r²SCAN+D4 gives ordered ZnSe0.5Te0.5 (No. 156) a conduction-band effective mass of 0.13 m_e.

PBEsol+D4+SOC gives Na2ThSb2 (P-3m1) a conduction-band effective mass of 0.52 m_e.